First-principles data

TiCrSi2 in Imm2
functional: DFT (PBE)
near-Fermi-level density of states (DOS, window half-width ≈ 0.2 eV): 0.528 states/eV per atom
Fermi-surface average of v_F: 3.321 10⁵ m/s

AlBNAs(010) in Cm, 3.9 Å film
functional: DFT (LDA)
near-Fermi-level density of states (DOS, window half-width ≈ 0.2 eV): 0.441 states/eV per atom

rock salt zirconium nitride
functional: LDA (VWN)
near-Fermi-level density of states (DOS, window half-width ≈ 0.2 eV): 0.338 states/eV per atom
Fermi-surface average of v_F: 10.11 10⁵ m/s

Li-Zn compound LiZn in Pm-3m, (110) surface plane, 10.7 Å film
functional: revPBE
near-Fermi-level density of states (DOS, window half-width ≈ 0.2 eV): 0.374 states/eV per atom

Ni-Fe compound NiFe, (101) thin film, about 10 Å thick ({111} on the underlying cubic axes)
functional: DFT (r2SCAN)
near-Fermi-level density of states (DOS, window half-width ≈ 0.2 eV): 0.681 states/eV per atom
DOS spin polarization near E_F: -59.55 %
max. atomic spin moment m_s: 3.068 Bohr magnetons

fcc copper
functional: RPBE
near-Fermi-level density of states (DOS, window half-width ≈ 0.2 eV): 0.300 states/eV per atom
Fermi-surface average of v_F: 11.18 10⁵ m/s

AgCuO4 (silver copper oxide) in Imma, (110) surface plane, 8.1 Å film
functional: DFT (PBEsol)
near-Fermi-level density of states (DOS, window half-width ≈ 0.2 eV): 0.896 states/eV per atom

La-In compound LaIn3 in Pm-3m, (111) surface plane, 10.9 Å film
functional: DFT (LDA)
near-Fermi-level density of states (DOS, window half-width ≈ 0.2 eV): 0.520 states/eV per atom

WAl5 in P6322, (10-10) surface, 4.3 Å film
functional: DFT (PBE)
near-Fermi-level density of states (DOS, window half-width ≈ 0.2 eV): 0.703 states/eV per atom

hcp Ru in P63/mmc, (10-10) surface, 14.0 Å film
functional: DFT (PBEsol)
near-Fermi-level density of states (DOS, window half-width ≈ 0.2 eV): 1.165 states/eV per atom

C54 titanium disilicide(001) in Fddd, 17.0 Å film
functional: DFT (r2SCAN)
near-Fermi-level density of states (DOS, window half-width ≈ 0.2 eV): 0.449 states/eV per atom

InGa2As2Sb in P3m1
functional: DFT (PBEsol)
remark: doubtful
near-Fermi-level density of states (DOS, window half-width ≈ 0.2 eV): 0.026 states/eV per atom

Co-Ni-In compound CoNiIn2 in P4/mmm
functional: DFT (PBE)
near-Fermi-level density of states (DOS, window half-width ≈ 0.2 eV): 0.457 states/eV per atom
Fermi-surface average of v_F: 5.540 10⁵ m/s
DOS spin polarization near E_F: -0.96 %
max. atomic spin moment m_s: 0.771 Bohr magnetons

W-Mo compound W4Mo3 in I4/mmm, (110) surface plane, 6.7 Å film
functional: DFT (PBEsol)
remark: doubtful
near-Fermi-level density of states (DOS, window half-width ≈ 0.2 eV): 1.021 states/eV per atom

Sn3Ge (tin germanide) in C2/c, (001) surface plane, 6.0 Å film
functional: DFT (PBEsol)
remark: doubtful
near-Fermi-level density of states (DOS, window half-width ≈ 0.2 eV): 0.477 states/eV per atom

Pt-Cu-Al compound PtCuAl4 in R-3m
functional: r2SCAN+SOC
near-Fermi-level density of states (DOS, window half-width ≈ 0.2 eV): 0.334 states/eV per atom

Au-Cu-Sn compound Au3CuSn4 in C2/m, (100) surface plane, 10.8 Å film
functional: PBEsol+D3(BJ)
near-Fermi-level density of states (DOS, window half-width ≈ 0.2 eV): 0.474 states/eV per atom

B27 titanium monosilicide(001), 7.4 Å film
functional: DFT (LDA)
near-Fermi-level density of states (DOS, window half-width ≈ 0.2 eV): 1.104 states/eV per atom

NbAsP, (100) thin film, about 8 Å thick (on the ordered crystal's own axes)
functional: DFT (r2SCAN)
near-Fermi-level density of states (DOS, window half-width ≈ 0.2 eV): 0.336 states/eV per atom

YB2C2(101) in P4/mbm, 7.3 Å film
functional: DFT (PBE)
near-Fermi-level density of states (DOS, window half-width ≈ 0.2 eV): 0.255 states/eV per atom

tungsten digermanide(100) in I4/mmm, 14.9 Å film
functional: DFT (r2SCAN)
near-Fermi-level density of states (DOS, window half-width ≈ 0.2 eV): 0.463 states/eV per atom

Ti3CN2(001) in I4/mmm, 19.1 Å film
functional: RPBE
near-Fermi-level density of states (DOS, window half-width ≈ 0.2 eV): 0.348 states/eV per atom

ZrNbCN in R3m
functional: DFT (PBEsol)
near-Fermi-level density of states (DOS, window half-width ≈ 0.2 eV): 0.329 states/eV per atom
Fermi-surface average of v_F: 6.750 10⁵ m/s

Sc3CoC4 (scandium cobalt carbide) in Immm, (100) surface plane, 3.4 Å film
functional: DFT (r2SCAN)
near-Fermi-level density of states (DOS, window half-width ≈ 0.2 eV): 0.848 states/eV per atom